Calculated properties

[HSE06 on r²SCAN geometries] amorphous Ga-Zn-O with Ga:Zn = 2:1, Zn atom (neighbours O at 1.95, 1.96, 2.03 and 2.46 Å; nearest metal Zn at 3.01 Å; 2.07 Å from the defect) at an O vacancy holding one H (charge 0; as H on metal; the missing O was bonded to 2 Ga and 2 Zn; nearest metals Ga at 1.9 Å, Zn at 2.1 Å, Ga at 2.1 Å, Zn at 3.2 Å and Ga at 3.2 Å) (remark: a learned potential made the glass; this form is never the stable one in HSE06): local s spin magnetization inside the PAW sphere = 0.012 electrons, np↑ − np↓ within the atomic PAW sphere = 0.012 electrons, l = 2 spin population in the atom's PAW augmentation sphere = 0.005 electrons
[LAK ΔSCF on r²SCAN geometries] a-InGaZnO₄ cooled at a rate of 270 × 10¹² K/s, O atom (neighbours In at 2.18 Å (which has 5 O), In at 2.22 Å (5 O), In at 2.26 Å (6 O), In at 2.27 Å (5 O)), quenched structure 8, no defects (remark: not checked against measurements; a learned potential made the glass): core-electron binding energy shift ΔCEBE of O 1s from the O mean in the defect-free film = -0.28 eV
[r²SCAN+rVV10//rev-vdW-DF2] solid Zn(tmeda)Cl2, molecular crystal, space group P21/c, 4 formula units per primitive cell (remark: the same calculation in rev-vdW-DF2 missed its lab check on differences between like compounds): ΔE_sub (static, no vibrations) = 132.0 kJ mol⁻¹, subl. enthalpy (298 K) = 126.1 kJ mol⁻¹
[optB88-vdW//rev-vdW-DF2] surface step H₂O* + I* ⟶ HI* + OH* on Al₃Ti(110) terminated by Al (remark: the same calculation in rev-vdW-DF2 missed its lab check; a lower minimum lies just before the saddle): reaction barrier referenced to the separately adsorbed reactants = 0.58 eV
[LAK] Ru vacancy in a stack of amorphous HfO2 between Ru(0001) electrodes, site in the electrode's interface layer (interface 1), CN(Hf) = 1, CN(Ru) = 9, 10.5×10¹³ cm⁻² (remark: one site in one model; only its sign was checked against measurements): change in the barrier to electrons at the gate electrode (positive when the effective work function goes up) = -0.10 eV
[r²SCAN+rVV10] polar orthorhombic (Pca21) HfO2 with Ce on 6.25% of the cation sites, (001) film at -1% biaxial strain, one quasi-random Hf30Ce2O64 cell, single domain, axis 1 the long one and 3 along the polarization as counted from fluorite (remark: not checked against measurements): d33,f along the film normal = -2.93 pm/V
[rev-vdW-DF2] amorphous SiO₂ surface model (OH coverage = 4.1 nm⁻²), band of the Si-O stretch of OH bonded to Si (mixed with the motion of the slab's own bonds; the higher in wavenumber of 2 such; 2 modes per cell) at the reacting site after the step O-H* + SiMe3(NMe2) → O-SiMe2(NMe2)* + CH4, computational cell 1.5 nm² in area (remark: such values missed their lab check in r2SCAN+rVV10; one small patch, and a learned potential made the glass; the product may have lower forms): intensity-weighted mean harmonic frequency = 953 1/cm
[DD-PBE0 on HSE06 geometries] monoclinic HfO₂, nickel at an interstitial site (Niᵢ), charge +1, spin 1/2, about Ci symmetry, nucleus: Ni with 4 O at 1.98 to 1.99 Å and 2 Hf at 2.47 to 2.48 Å, part of the defect and with the most spin: Voronoi spin population of the atom = 0.893 electrons
[HSE] H interstitial in amorphous In-Ga-Zn-O (In:Ga:Zn = 1:3:6), mean over 8 sites with 3 Zn around the hydroxyl's O, Fermi level at the conduction band minimum, against ½H2 (remark: a learned potential made the glass; not checked against measurements): formation energy in charge state +1 = -0.55 eV
[HSE06 on r²SCAN geometries] amorphous In-Zn-O with In:Zn = 5:1, O atom (bonded to 3 In; 2.81 Å from the defect) at interstitial H (charge +1; as a hydroxyl; nearest metals Zn at 2.6 Å, In at 2.7 Å, Zn at 2.8 Å, In at 2.9 Å and In at 3.2 Å) (remark: such values missed their lab check; a learned potential made the glass): ¹⁷O quadrupolar coupling constant C_Q = 5.09 MHz
[LAK on r²SCAN geometries] amorphous In-Ga-Zn oxide (In:Ga:Zn = 4:1:1), O atom (bonded to 3 In and 1 Ga at 2.05 to 2.30 Å), defect-free, quenched sample 4 (remark: such values missed their lab check; a learned potential made the glass): ¹⁷O quadrupolar coupling constant C_Q = 2.20 MHz
[r²SCAN+rVV10//rev-vdW-DF2] decomposition of adsorbed Si(CH₃)₃(OC(CH₃)(CHC(CH₃)(O))) to adsorbed acetylacetonate and adsorbed Si(CH₃)₃ on Mo(110), acac: acetylacetonate (remark: not checked against measurements): energy change of the surface reaction, each species adsorbed on its own = -0.70 eV